DFT results

Within r2SCAN+rVV10, an O atom (bonded to W) of intact adsorbed WOF4 on hydroxylated α-Al2O3(0001) (15.3 bridging OH/nm²) (at a coverage of 0.73/nm²) is found to have a d(O–W) of 1.68 Å and a vertical offset Δz from the highest non-H atom of the pre-adsorption surface of 4.3 Å.